Simulation summary

formula  space group  case  functional  remark  result
K on Ni's site in amorphous Ni55W45  -  mean over sites  r²SCAN  a learned potential made the glass  Bader partial charge of potassium 0.47 e; Bader volume of K 12.3 Å³; K magnetic moment 0 μB; shortest K–X distance (X = any atom) 2.38 angstrom
Ni (nickel)  Fm3̄m, cubic  unsupported (111) film with a thickness of 1 nm, made, 5-atomic-layer-thick film  GGA-PBEsol  -  largest atomic moment, m_max 0.65 μB; minimum local magnetic moment (negative if antiparallel to the largest) 0.63 μB; signed sum of atomic magnetic moments in the 5-atom cell 3.23 μB
charge-compensated Tb-doped tetragonal HfO₂ (P42/nmc) with Tb on 6.25% of cation sites and vacancies on 1.56% of O sites  -  no applied stress, one SQS realization with cell contents Hf₃₀Tb₂O₆₃  LDA  the same calculation in r2SCAN+rVV10 missed its lab check; functionals disagree widely  mean static relative permittivity at constant strain 42.1; lowest principal low-frequency permittivity at constant strain, electronic plus ionic 22.1; median principal value of the static relative permittivity tensor, constant strain 47.3; highest principal static relative permittivity at constant strain 56.9
hydroxylated m-HfO₂(1̄11) with 2.3 terminal OH, 2.3 bridging OH and 2.3 H₂O per nm²  -  N atom (in C8H26N4Zr; bonded to H, 2 C and Zr; donating an H bond to O; one of 2 alike) of reacted Zr(NMe2)4 (turned into C8H26N4Zr (with H2 from the slab, on O)), at a coverage of 0.76/nm²  r2SCAN ΔSCF on r2SCAN+rVV10 geometries  not checked against measurements; other products may be lower  N 1s core-electron binding energy shift (ΔCEBE) from N attached to 2 C and one Zr in gaseous Zr(N(CH3)2)4 1.84 eV; N 1s core-level shift excluding final-state screening (vs. N coordinated to 2 C and one Zr in Zr(NMe2)4 gas) 2.19 eV; ΔEFS(N 1s) relative to N bonded to 2 C and Zr in gaseous Zr(NMe2)4 -0.35 eV
a-In-Ga-O (cation ratio In:Ga = 1:5)  -  O atom (of a hydroxyl; neighbours Ga at 1.87 Å (which has 5 O), In at 2.19 Å (5 O); H at 0.978 Å; 0.98 Å from the defect) at interstitial H (charge +1; as a hydroxyl; nearest metals Ga at 2.4 Å, Ga at 2.5 Å, In at 2.7 Å, Ga at 2.8 Å and Ga at 3.0 Å), 1 eV smearing, energy calibration from the experimental ZnO peak position  r2SCAN with half a core hole  such values missed their lab check; a learned potential made the glass  oxygen K-edge XAS onset (0.25 Mb cross-section threshold) 534.15 eV; O K-edge absorption centroid position in the 528–548 eV window 540.13 eV; O K-edge NEXAFS peak energy (sole peak) 539.7 eV
N_O near the a-HfO₂/a-InGaZn₄O₇ interface  -  6.5 Å deep in the a-InGaZn₄O₇ layer measured from interface 2, bonded to 1 Ga, 1 In and 2 Zn  HSE06  one site in one model  net spin moment of the cell at charge -1 0.00 μB; shortest bond length of the N atom, to Ga, charge state -1 1.845 angstrom; intrinsic atomic orbital (IAO) partial charge of N in charge state -1 -1.28 e
RuSi (ruthenium monosilicide)  Pm3̄m, cubic  sodium-for-silicon substitution  optB86b-vdW on r2SCAN geometries  not checked against measurements; may not be converged with the cell's size  heat of solution of sodium (references: bulk Na and bulk Si) 1.35 eV
Sc-doped polar orthorhombic HfO₂ (Pca2₁) with Sc on 12.5% of cation sites and charge-compensating vacancies on 3.12% of O sites  -  (001) layer under equibiaxial strain of -2%, one Hf₂₈Sc₄O₆₂ special quasi-random cell, domain-wall-free switching with interchange of spacer and polar sublayers  r2SCAN+rVV10  -  mean anion displacement between the two polarization states, relative to the cations 0.504 angstrom; effective anion charge averaged over the switching path -2.02 e